DFT results

When ScCrBr6 in P-31c, #163 is calculated with Boltzmann equation in r2SCAN+U+rVV10 (remark: without scattering by spins), the lattice thermal conductivity along the least conductive direction at room temperature (BTE, r2SCAN+U) is 0.63 W m-1 K-1, the lattice thermal conductivity anisotropy ratio κ_max/κ_min at room temperature (dispersion-corrected r2SCAN+U) is 4.54 and the directionally averaged κ_L at room temperature (BTE, r2SCAN+U) is 2.11 W m-1 K-1.
When Ag3O in P-31m is calculated with r2SCAN, the net spin moment is 0.00 μ_B/atom.
When olivine-type Lu2ZnS4 is calculated with DD-r2SCANH with spin-orbit coupling, the calculated band-gap energy is 3.80 eV. Experiment gives Lu2ZnS4 (Pnma) a band gap of 3.7 eV (olivine type).
When K3Ag3As2 in R-3m, #166 is calculated with a model fitted to full electron-phonon transport (PBEsol, on bands fitted to HSE06's), the peak directionally averaged thermoelectric power factor for electrons, predicted by a model fit to full matrix elements is 8.3 μW/(cm K²).
When Ca2MgAs2 in Cmc21, #36 is calculated with r2SCAN+rVV10, the lattice thermal conductivity κ_a at room temperature from r2SCAN BTE calculations is 4.01 W m-1 K-1, the κ_L along b at room temperature (r2SCAN, phonon BTE) is 2.60 W m-1 K-1, the c-axis lattice thermal conductivity at room temperature from the Boltzmann transport equation with r2SCAN is 2.99 W m-1 K-1, the phonon mean free path at which the normalized cumulative κ_L reaches 0.5 (BTE with r2SCAN, T = 300 K) is 25.0 nm, the direction-averaged phonon thermal conductivity of the isotopically pure crystal at room temperature from the Boltzmann transport equation with r2SCAN is 3.23 W m-1 K-1 and the 4ph scattering rate Γ_4ph normalised by the total rate for heat-carrying modes at room temperature (BTE with r2SCAN force constants) is 4.9 %.
When the (2-1-13) surface of MgAg3In3 in R-3 is calculated with r2SCAN, the specific surface energy is 0.74 J m⁻².
We ran r2SCAN on Sn3WO6 in P1, #1 and found that its high-frequency dielectric constant is 7.13, its lowest optical phonon frequency at Γ is 44 cm-1, its frequency of the highest optical mode at the Γ point (LO–TO splitting included) is 858 cm-1 and its average polar-mode frequency ⟨ω⟩ is 104 cm-1.
We ran r2SCAN on the SrBi3 (110) surface in Pm-3m, #221 (remark: perhaps lowered by a distortion) and found that its specific surface energy is 0.43 J m⁻².
We ran r2SCAN on Zr3NiC in Cmcm and found that its shear modulus is 76 GPa and its Young's modulus E is 194 GPa.
When ordered MgTe0.8Se0.2 in I-4m2, #119 is calculated with HSEsol, of the electrons alone, at long wavelengths, the birefringence magnitude is 0.004 and the n is 2.215.
When PN5S3F2 in R3m, #160 is calculated with TASK, the calculated difference between the minimum direct gap and the fundamental gap with the TASK functional is 0.05 eV.
When VWO4 in Pbcn is calculated with r2SCAN+U, the enthalpy of formation is -2.28 eV/atom.